r²SCAN gives an O atom (bonded to 1 In and 2 Ga at 1.83 to 2.06 Å) in amorphous InGaZnO_x (In/Ga/Zn molar ratio 2/2/1) (pristine, quenched model 2) (remark: such values missed their lab check; a learned potential made the glass) an electric quadrupole coupling constant C_Q of the O-17 nucleus of 4.89 MHz and an EFG tensor asymmetry of 0.26.